Calculated properties

PET-OMat-S (machine-learned potential) gives Ga2AlNP2 [Imm2] an average volume per atom of 17.1 A^3/atom.
DFT-r2SCAN gives K2ScBiTe4 [P2/m] an a of 7.748 Å, a length of lattice vector b of 4.432 Å, a lattice constant c of 8.542 Å, a D_calc of 4.994 g/cm^3, a mean nearest-neighbour distance of 3.141 Å and a conventional-cell β of 107.2 deg.
WC gives NaLiPbGeS4 [#82] a calculated energy band gap of 2.12 eV.
rVV10 predicts that Cd2Cl3Br [#25] (remark: doubtful) has a reciprocal of the direction-averaged inverse hole effective mass of 4.426 m0.
DFT-PBEsol gives Cu2ZnSnSeTe3 [#8] a θD from elastic constants of 216.5 K.
DFT-PBEsol gives Cu2CaGeSe4 [#121] (remark: doubtful) an average electronic part of the relative permittivity of 10.04 and a mean long-wavelength refractive index of 3.169.
DFT-r2SCAN gives Sr2PbSnO6 [#14] (at 4 GPa) a lowest q = 0 optical phonon frequency ν_opt (minus sign if imaginary) of 85.62 cm-1.
PET-OMAD-S (machine-learned potential) predicts that MgHgS2 [P3m1] (+1.5% uniaxial strain along [1-100]) has an average volume per atom of 24.0 A^3/atom.